{"compound": "pre-reaction complex of the gas-phase ligand exchange InCl3 + Al(CH3)3 → In(CH3)Cl2 + Al(CH3)2Cl", "system": "calculated as a singlet", "method": "PW6B95-D3(BJ)//ωB97X-D3(BJ)", "remark": "not checked against measurements", "H − H(separated reactants) at 298 K [kJ/mol]": -40.5}
{"compound": "a free-standing (101) film of 4 cation layers cut from anatase (I41/amd) TiO2", "system": "in-plane lattice relaxed, with areas as cut, bare", "method": "r2SCAN+rVV10", "remark": "not checked against measurements; the k-mesh can miss a band edge", "electron affinity (EA) based on the bulk conduction band edge, averaged over the top and bottom surfaces [eV]": 5.14}
{"compound": "amorphous In-Ga oxide (In:Ga = 3:1)", "system": "O atom (bonded to 2 In and 1 Ga; 3.00 Å from the defect) at an O vacancy holding one H (charge -1; as H on metal; the missing O was bonded to 1 In and 2 Ga; nearest metals Ga at 1.8 Å, In at 2.0 Å, Ga at 2.7 Å, Ga at 3.0 Å and Ga at 3.5 Å)", "method": "HSE06 on r2SCAN geometries", "remark": "such values missed their lab check; a learned potential made the glass; it may ionize in a larger cell; metals trap two of the electrons, and in HSE06 such forms are almost never as stable as charge +1; the sign means little, as η is near 1", "¹⁷O QCC (C_Q) [MHz]": 3.27}
{"compound": "gadolinium and fluorine co-doped monoclinic Hf0.5Zr0.5O2 (P21/c) with cation-site and anion-site dopant fractions of 3.12% and 1.56% respectively", "system": "zero stress, one Zr16Hf15GdO63F special quasirandom structure (SQS)", "method": "r2SCAN+rVV10", "remark": "not checked against measurements", "total energy difference with respect to the polar Pca2_1 polymorph [meV per formula unit]": -34.7}
{"compound": "RuSi", "space_group": "Pm-3m", "system": "Cl trapped at a vacancy of Si, Cl next to 8 Ru and 6 Si", "method": "DFT (r2SCAN)", "Bader charge on Cl [e]": -0.55, "volume of the Cl atom's Bader basin [Å^3]": 13.3}
{"compound": "hydroxylated monoclinic ZrO2(-111), with 4.5 bridging OH per nm², carrying the product of MoCl5 → MoCl4* + Cl*", "system": "reaction MoCl4* + H2 → MoHCl3* + HCl, 1.33 nm² cell, gas at 10 Pa", "method": "transition-state theory on HSE06-D3(BJ)//r2SCAN+rVV10", "remark": "not checked against measurements; an unconfirmed saddle; the precursor's own reaction is doubtful; the reference surface relaxed to a lower form; with estimated vibrations", "Arrhenius Ea of the reaction from the adsorbed state at 250 °C [eV]": 1.55, "lg(k/s⁻¹) for the reaction starting from the adsorbed state, 250 °C": -2.6, "log10 of the reactive sticking coefficient at 250 °C": -16.4}
{"compound": "tetragonal lanthanum nickel silicide (LaNi2Si2)", "space_group": "I4/mmm, no. 139", "system": "r2SCAN-optimized geometry", "method": "r2SCAN + Boltzmann transport with a constant mean free path", "remark": "this method missed its lab check; the bands' parts of the mean Hall coefficient nearly cancel, so unequal scattering could change even its sign", "effective carrier density derived from the magnitude of the averaged Hall coefficient at 295 K [×10²² cm⁻³]": 9.90, "ratio of Hall mobility to mean free path (in nm) at 295 K [cm²/(V s)]": 0.551}
{"compound": "CHC(CF3)O* dissociation into CF3CO* and CH* on Ir(211)", "method": "harmonic transition-state theory on rev-vdW-DF2", "remark": "this method missed its lab check on barriers", "base-10 logarithm of the forward reaction rate constant in s⁻¹ at 200 °C": 4.3, "base-10 logarithm of the forward reaction rate constant in s⁻¹ at 300 °C": 5.9, "base-10 logarithm of the forward reaction rate constant in s⁻¹ at 400 °C": 7.0, "log10(k_rev/s⁻¹) at 300 °C, per site at unit coverages": 0.5}
{"compound": "perovskite BaTiO3 with 4 Sn for Ti in 8 formula units", "system": "one quasi-random cell, stress-free, space group Cc, pseudocubic axes a ≤ b ≤ c, single domain at 0 K and fixed strain", "method": "r2SCAN+rVV10 with PBEsol's Born charges and ε∞", "remark": "this method missed its lab check", "orientationally averaged static dielectric constant": 27.6, "static dielectric tensor component εaa": 29.0, "static εr along b": 26.8, "total (ionic + electronic) dielectric constant in the c direction": 26.8}
{"compound": "bare Ta(110) slab", "system": "C atom (in C8H10O2Ru; bonded to O and Ru, and to 3 Ta of the surface; one of 2 alike) of the adsorbed product of the step Ru(dmbd)(CO)3 → Ru(dmbd)(CO)2* + CO* (dmbd = 2,3-dimethylbutadiene), coverage = 0.81/nm2", "method": "r2SCAN ΔSCF on r2SCAN+rVV10 geometries", "remark": "not checked against measurements; the product may have lower forms", "C 1s core-level shift (CLS), vacuum-referenced by adding the adsorbate-free surface's work function, from the C with bonded neighbors O and Ru in gaseous Ru(dmbd)(CO)3 [eV]": -3.77, "initial-state part of the C 1s shift (relative to C bonded to O and Ru in gaseous Ru(dmbd)(CO)3, after adding the adsorbate-free surface's work function) [eV]": -0.22, "final-state (screening) part of the C 1s shift (relative to C bonded to O and Ru in gaseous Ru(dmbd)(CO)3, after adding the adsorbate-free surface's work function) [eV]": -3.55}
{"compound": "monoclinic HfO2", "space_group": "P2_1/c, no. 14", "system": "Al_Hf-N_O complex, ground-state configuration in each charge state", "method": "DD-r2SCAN", "remark": "the pair may not be bound; not checked against measurements", "minimum principal component of the elastic dipole tensor, charge state -2, Fermi level at the valence band maximum (positive for expansion) [eV]": -13.4, "median eigenvalue of Pij for q = -2 and EF = Ev (positive = lattice expansion) [eV]": 0.6, "elastic dipole tensor, max. principal value (q = -2, EF at VBM, > 0 for expansion) [eV]": 6.6}
{"compound": "Ru(0001) (clean surface)", "system": "reaction MoCl5 → MoCl4* + Cl* at a full inhibitor layer of pyridine (bound by pyridine → pyridine*; 2.5 per nm²), slab cell with a surface area of 1.57 nm²", "method": "r2SCAN+rVV10", "remark": "includes a rearrangement of the surface; the inhibitors move aside, over an unknown barrier", "q_Bader of the reacting Mo atom at the transition state [e]": 1.47, "q_Bader of the reacting Cl atom at the transition state [e]": -0.53}